DFT results

Calculations on TiCrSe$_{2}$ (10$\bar{1}$0) [P$\bar{3}$m1, #164] (slab thickness = 6.4 Å) with DFT (PBE) yield a ⟨d$_{NN}$⟩ of 2.546 Å, a z$_{max}$ − z$_{min}$ of the slab's atomic positions of 5.282 Å and a shortest nearest-neighbor distance of 2.517 Å.
Calculations on ScGaO$_{3}$ (100) [C2/m, #12] (slab thickness = 12.7 Å) with DFT (PBE) yield a ⟨d$_{NN}$⟩ of 1.904 Å, a z$_{max}$ − z$_{min}$ of the slab's atomic positions of 10.51 Å and a shortest nearest-neighbor distance of 1.843 Å.
With DFT (LDA), we obtain for PtNiSi$_{2}$ (100) [Pmn2$_{1}$, #31] (slab thickness = 3.5 Å) a ⟨d$_{NN}$⟩ of 2.344 Å, a z$_{max}$ − z$_{min}$ of the slab's atomic positions of 2.594 Å and a shortest nearest-neighbor distance of 2.344 Å.
Calculations on a two-dimensional structure of BiSbTe$_{3}$ [Cm, #8] (thickness of 2 layers) with PBE+D3(BJ) yield a ⟨d$_{NN}$⟩ of 2.923 Å, a thickness t measured between outermost atomic centres of 9.812 Å and an avg. interlayer spacing of 6.146 Å.
With DFT (PBEsol), we obtain for rutile SnO$_{2}$ (100) [P4$_{2}$/mnm, #136] (slab thickness = 9.5 Å) a ⟨d$_{NN}$⟩ of 2.039 Å, a z$_{max}$ − z$_{min}$ of the slab's atomic positions of 9.305 Å and a shortest nearest-neighbor distance of 2.012 Å.
Calculations on Ti$_{2}$AgZn (110) [P4/mmm, #123] (slab thickness = 8.0 Å) with DFT (PBEsol) yield a ⟨d$_{NN}$⟩ of 2.714 Å, a z$_{max}$ − z$_{min}$ of the slab's atomic positions of 5.939 Å and a shortest nearest-neighbor distance of 2.669 Å.
Calculations on NaNbSeS (11$\bar{2}$0) [P$\bar{6}$m2, #187] (slab thickness = 5.1 Å) with DFT (LDA) yield a ⟨d$_{NN}$⟩ of 2.524 Å, a z$_{max}$ − z$_{min}$ of the slab's atomic positions of 3.962 Å and a shortest nearest-neighbor distance of 2.340 Å.
With DFT (LDA), we obtain for a (10$\bar{1}$0)-oriented slab of CdO (approximately 12 Å thick, with Cu on the outermost Cd sites) a ⟨d$_{NN}$⟩ of 2.024 Å, a thickness t measured between outermost atomic centres of 9.384 Å and a minimum distance d$_{min}$ from a substitution site to any atom in the rest of the slab of 1.819 Å.